Calculated properties

| Crystal | Symmetry | Method | Width of the clear window above the lowest plasmon [eV] | Width of the hyperbolic range of photon energy [eV] | Chroma C* | Lightness L* | Redness a* | Yellowness b* |
|---|---|---|---|---|---|---|---|---|
| MoO2F | Imma | r2SCAN meta-GGA | 0.81 | 0.57 | 61 | 75 | 7 | 60 |